First-principles data

With G0W0 with the Bethe-Salpeter equation (from r2SCAN), we obtain for LuYO₂(O₂) [No. 8] a lowest direct exciton energy (G0W0+BSE) of 4.92 eV and a calculated E_b of the optical-gap exciton of 1.65 eV.

Calculations on HoIrGe [No. 62] with DFT (r2SCAN) yield a ρ_calc of 12.96 g/cm^3, an E_hull (compound itself excluded from the hull) of -38 meV per atom and a density of states at the Fermi energy of 0.31 per eV per atom.

Calculations on the (121) surface of U3Fe4Ge4 [Immm] with DFT (r2SCAN) yield a specific surface energy of 1.3 J/m^2.

Calculations on the (111) surface of Zr4Zn2S [Fd-3m] with DFT (r2SCAN) yield a specific surface energy of 1.4 J/m^2.